Calculated properties

We ran PBEsol on K at the Cs position in cesium lithium cadmium telluride (CsLiCdTe2) in I-4m2, tetragonal (1 in 9) and found that its substitution energy E_sub is 0.34 eV.
We ran HSE06 on P at the C position in potassium carbide (KC) in I4_1/acd, tetragonal (1 in 16) and found that its substitution energy E_sub is 0.60 eV.